Calculated properties

[r2SCAN] tetragonal Al5CuPtCo(110) surface (P4mm, No. 99), 8.0 Å slab: surface energy = 1.45 J/m2
[PBEsol] tetragonal MnTiSb(100) surface (P4/nmm, No. 129), 10.2 Å slab (remark: doubtful): surface energy = 1.74 J/m2
[PBEsol] Ti3CoZn2 (P4/mmm), (101) surface, 11.5 Å film: surface energy = 2.00 J/m2
[EAM (force field)] orthorhombic Mo3TaTi(010) surface (Fmm2, No. 42), 9.1 Å slab: surface energy = 1.99 J/m2
[HSE06] AlB2-type vanadium diboride(10-11) surface (P6/mmm, No. 191), 3.9 Å slab (remark: doubtful: it includes the strain energy of another functional's geometry): surface energy = 2.63 J/m2
[PBEsol] monoclinic Cu2CsCl2I(100) surface (P21/m, No. 11), 21.2 Å slab: surface energy = 0.13 J/m2
[LDA+SOC] tetragonal InNi2Np2(100) surface (P4/mbm, No. 127), 3.5 Å slab (remark: not the ground state; doubtful: it includes the strain energy of another functional's geometry): surface energy = 1.80 J/m2
[rev-vdW-DF2] tetragonal lithium alanate(001) surface (I41/a, No. 88), 13.0 Å slab (remark: doubtful: it includes the strain energy of another functional's geometry): surface energy = 0.25 J/m2
[r2SCAN] tetragonal triuranium silicide(101) surface, 4.8 Å slab: surface energy = 1.68 J/m2
[PBEsol] Co3PdNi (R3m), (11-20) surface, 6.4 Å film: surface energy = 2.35 J/m2
[r2SCAN] tetragonal CuRuCaSi2(100) surface (I-4m2, No. 119), 9.9 Å slab: surface energy = 1.54 J/m2
[r2SCAN+SOC] orthorhombic AgPd5Ca6(010) surface (Cmmm, No. 65), 22.3 Å slab (remark: doubtful: it includes the strain energy of another functional's geometry): surface energy = 0.78 J/m2
[LDA] rhombohedral AlGaP2(11-20) surface (R-3m, No. 166), 9.6 Å slab (remark: doubtful: it includes the strain energy of another functional's geometry): surface energy = 1.06 J/m2
[PBEsol] tetragonal lithium aluminum ditelluride(110) surface (I-42d, No. 122), 6.7 Å slab: surface energy = 0.41 J/m2
[PBEsol] tetragonal Ni2CeSi2(100) surface (I4/mmm, No. 139), 6.0 Å slab: surface energy = 1.89 J/m2
[WC] tetragonal Ru2WTa3(101) surface (P4/mmm, No. 123), 12.0 Å slab (remark: doubtful: it includes the strain energy of another functional's geometry): surface energy = 3.41 J/m2
[r2SCAN] monoclinic V2Ta3C5(100) surface (C2/m, No. 12), 17.7 Å slab: surface energy = 3.33 J/m2
[r2SCAN] tetragonal Sn2InPdBa(100) surface (I4mm, No. 107), 7.3 Å slab: surface energy = 0.68 J/m2
[r2SCAN] SrFe2ZrO6 (Pmn21), (010) surface, 11.0 Å film (remark: not the ground state; doubtful: it includes the strain energy of another functional's geometry): surface energy = 0.94 J/m2
[PBEsol] In3Ga2Te5 (I4/mmm), (110) surface, 12.1 Å film: surface energy = 0.23 J/m2
[BEEF-vdW] orthorhombic Ga4Zn3Mg2(110) surface (Fmmm, No. 69), 8.8 Å slab (remark: doubtful: it includes the strain energy of another functional's geometry): surface energy = 0.58 J/m2
[LDA] tetragonal TiCs2ClBr5(100) surface (I4mm, No. 107), 3.7 Å slab (remark: doubtful: it includes the strain energy of another functional's geometry): surface energy = 0.17 J/m2
[HSE06] rhombohedral SnZn3Y4(10-10) surface (R-3m, No. 166), 7.3 Å slab (remark: doubtful: it includes the strain energy of another functional's geometry): surface energy = 1.19 J/m2
[r2SCAN] monoclinic barium divanadate(110) surface (C2/m, No. 12), 18.5 Å slab (remark: doubtful: the cells may differ in a second way, such as a distortion that only some of them made, so their differences needn't come from the stated change): surface energy = 0.43 J/m2
[HSE06] rhombohedral GdBaO3(10-10) surface (R-3c, No. 167), 3.6 Å slab (remark: doubtful: it includes the strain energy of another functional's geometry): surface energy = 0.59 J/m2
[LDA] tetragonal W5Nb4(100) surface (I4/mmm, No. 139), 19.2 Å slab (remark: doubtful: it includes the strain energy of another functional's geometry): surface energy = 4.16 J/m2
[vdW-DF3-opt2] hexagonal BiGa4In(11-20) surface (P6/mmm, No. 191), 7.1 Å slab (remark: doubtful: it includes the strain energy of another functional's geometry): surface energy = 0.47 J/m2
[LDA] tetragonal ZnTl2F4(001) surface (I4/mmm, No. 139), 6.9 Å slab: surface energy = 0.18 J/m2
[HSE06] trigonal Al2VTi3N2(11-20) surface (P3m1, No. 156), 5.9 Å slab (remark: doubtful: it includes the strain energy of another functional's geometry): surface energy = 2.31 J/m2
[MACE-MPA-0 (machine-learned potential)] tetragonal MoW4Nb3(110) surface (P4mm, No. 99), 11.2 Å slab: surface energy = 2.70 J/m2
[WC] orthorhombic Cd2MgS3(010) surface (Cmc21, No. 36), 10.6 Å slab (remark: doubtful: it includes the strain energy of another functional's geometry): surface energy = 0.49 J/m2
[PET-OMat-S+D3(BJ) (machine-learned potential)] trigonal CoSrAsO6(11-20) surface (P312, No. 149), 4.9 Å slab: surface energy = 0.71 J/m2